Simulation summary

[hybrid DFT (HSE06)] K2BaSrSb2 (P-4m2): lowest zone-center optical phonon frequency (negative if imaginary) = 63.85 cm^-1